DFT results

When the N_{O}–Zn_{Ga} center in monoclinic ZnGaInO4 (P2/m) (ordered cation arrangement, at the O site with 2 Ga and 2 Zn nearest neighbours, mean distance 1.99 Å, net magnetization 2 μB in charge state +2 and 1 μB in charge state +1, metastable structure in charge state +2) is calculated with DD-r2SCAN (remark: one charge is never the lowest (negative U); such barriers missed their lab check, and real ones can be far lower), the classical capture barrier from the configuration-coordinate curves (electron capture at charge +2) is 0.13 eV, the Marcus capture barrier (electron capture at charge +2) is 0.14 eV and the Marcus capture barrier (hole capture at charge +1) is 0.02 eV.

We ran DFT-HSE06 on the C_{O} defect in ferroelectric orthorhombic HfO2 (O site type: 3 × Hf at mean 2.10 Å, spin polarization 1 μB at q = +1 and 0 μB at q = 0, metastable minimum used for q = +1) (remark: such barriers missed their lab check, and real ones can be far lower) and found that its classical capture barrier from the configuration-coordinate curves (electron capture at charge +1) is 1.10 eV, its Marcus capture barrier (electron capture at charge +1) is 0.79 eV and its Marcus capture barrier (hole capture at charge 0) is 0.79 eV.

When the Fe_{i} defect in GaAs (total magnetization (μB): 4 for q = +2, 3 for q = +1, metastable minimum for q = +1) is calculated with DFT-r2SCAN (remark: from an extrapolated curve; such barriers missed their lab check, and real ones can be far lower), the classical capture barrier from the configuration-coordinate curves (electron capture at charge +2) is 0.85 eV and the classical capture barrier from the configuration-coordinate curves (hole capture at charge +1) is 0.00 eV.

We ran HISS on the Al_{Si}–Sn_{Si} center in quartz (SiO2) (P3_221) (total magnetization (μB): 2 for q = +1, 1 for q = 0, metastable minimum for q = 0) (remark: from an extrapolated curve; such barriers missed their lab check, and real ones can be far lower) and found that its classical capture barrier from the configuration-coordinate curves (hole capture at charge 0) is 0.09 eV and its Marcus capture barrier (hole capture at charge 0) is 0.10 eV.

We ran HISS on the Mn_{Mg} defect in MgO (net magnetization 3 μB (q = +2), 4 μB (q = +1)) (remark: such barriers missed their lab check, and real ones can be far lower) and found that its classical capture barrier from the configuration-coordinate curves (hole capture at charge +1) is 0.01 eV and its Marcus capture barrier (hole capture at charge +1) is 0.00 eV.

We ran DFT-HSE06 on the Si_{Al}–v_{N} center in AlN (total magnetization (μB): 1 for q = -1, 0 for q = -2, metastable minimum for q = -2) (remark: one charge is never the lowest (negative U); such barriers missed their lab check, and real ones can be far lower) and found that its classical capture barrier from the configuration-coordinate curves (electron capture at charge -1) is 0.07 eV and its Marcus capture barrier (electron capture at charge -1) is 0.07 eV.

When the H_{i} defect in cubic BN (total magnetization (μB): 1 for q = 0, 0 for q = -1, metastable minimum for q = -1) is calculated with HISS (remark: such barriers missed their lab check, and real ones can be far lower), the classical capture barrier from the configuration-coordinate curves (electron capture at charge 0) is 0.02 eV and the Marcus capture barrier (electron capture at charge 0) is 0.01 eV.

When the Al_{Ga}–Be_{Ga} center in GaN (net magnetization 1 μB (q = 0), 0 μB (q = -1)) is calculated with DFT-r2SCAN (remark: one charge would lose its carrier to a band; such barriers missed their lab check, and real ones can be far lower), the classical capture barrier from the configuration-coordinate curves (electron capture at charge 0) is 0.90 eV.

When the Mg_{Hf}–H_{i} center in ZrHfO4 (Pc) (net magnetization 0 μB (q = +1), 1 μB (q = 0)) is calculated with DFT-HSE06 (remark: one charge is never the lowest (negative U); one vibration describes it poorly; the host also self-traps holes; such barriers missed their lab check, and real ones can be far lower), the classical capture barrier from the configuration-coordinate curves (hole capture at charge 0) is 0.47 eV.

We ran DD-r2SCAN on the W_{i} defect in corundum (Al2O3) (total magnetization (μB): 1 for q = +3, 2 for q = +2, metastable minimum for q = +3) (remark: one charge is never the lowest (negative U); the same atoms are lower as another defect; from an extrapolated curve; such barriers missed their lab check, and real ones can be far lower) and found that its classical capture barrier from the configuration-coordinate curves (hole capture at charge +2) is 1.89 eV.

When the Os_{Sn} defect in rutile SnO2 (P4_2/mnm) (net magnetization 1 μB (q = +3), 0 μB (q = +2)) is calculated with DFT-r2SCAN (remark: one charge would lose its carrier to a band; the carrier changes its orbital on the way; such barriers missed their lab check, and real ones can be far lower), the classical capture barrier from the configuration-coordinate curves (electron capture at charge +3) is 0.87 eV, the Marcus capture barrier (electron capture at charge +3) is 1.00 eV, the classical capture barrier from the configuration-coordinate curves (hole capture at charge +2) is 0.42 eV and the Marcus capture barrier (hole capture at charge +2) is 0.42 eV.

When the Te_{i} defect in CdTe (net magnetization 0 μB (q = +2), 1 μB (q = +1)) is calculated with DFT-r2SCAN (remark: the same atoms are lower as another defect; one vibration describes it poorly; one charge would lose its carrier to a band; from an extrapolated curve; such barriers missed their lab check, and real ones can be far lower), the classical capture barrier from the configuration-coordinate curves (electron capture at charge +2) is 0.23 eV, the Marcus capture barrier (electron capture at charge +2) is 0.09 eV and the Marcus capture barrier (hole capture at charge +1) is 0.28 eV.

We ran DFT-HSE06 on the Sn_{La} defect in A-La2O3 (total magnetization (μB): 0 for q = +1, 1 for q = 0, metastable minimum for q = 0) (remark: one charge is never the lowest (negative U); the carrier changes its orbital on the way; one vibration describes it poorly; the host also self-traps holes; such barriers missed their lab check, and real ones can be far lower) and found that its classical capture barrier from the configuration-coordinate curves (hole capture at charge 0) is 0.73 eV.

We ran DFT-r2SCAN on the Cu_{Ti} defect in anatase TiO2 (net magnetization 4 μB (q = +1), 3 μB (q = 0)) (remark: the same atoms are lower as another defect; the host also self-traps holes; from an extrapolated curve; such barriers missed their lab check, and real ones can be far lower) and found that its classical capture barrier from the configuration-coordinate curves (hole capture at charge 0) is 0.12 eV and its Marcus capture barrier (hole capture at charge 0) is 0.13 eV.

When B on C's site next to interstitial H in C (Fd-3m) (net spin 0 μB at charge 0 and 1 μB at charge -1) is calculated with DFT-r2SCAN (remark: the pair isn't bound at some charges; one vibration describes it poorly; from an extrapolated curve; such barriers missed their lab check, and real ones can be far lower), the classical capture barrier from the configuration-coordinate curves (electron capture at charge 0) is 2.26 eV.

We ran HISS on the C_{O}–H_{i} center in bixbyite In2O3 (total magnetization (μB): 0 for q = +3, 1 for q = +2, metastable minimum for q = +3) (remark: it has rearranged away from the named sites; one charge is never the lowest (negative U); from an extrapolated curve; such barriers missed their lab check, and real ones can be far lower) and found that its classical capture barrier from the configuration-coordinate curves (electron capture at charge +3) is 0.02 eV.